Simulation summary

zincblende gallium monoarsenide (F4̄3m), In(Ga)–V(Ga) center
functional: r2SCAN
remark: In_Ga–v_Ga can rearrange into a lower defect
E(1-/0) - E_VBM: 0.10 eV
E(2-/1-) - E_VBM: 0.32 eV
E(3-/2-) - E_VBM: 0.60 eV

Zr2Co0.75Ir0.25 (I4/mcm), random alloy
functional: r2SCAN
mean nearest-neighbor Zr–Co bond distance: 2.73 Å
mean nearest-neighbor Zr–Ir bond distance: 2.78 Å
average NN distance d(Co–Co): 2.79 Å
mean nearest-neighbor Co–Ir bond distance: 2.84 Å
average NN distance d(Ir–Ir): 2.89 Å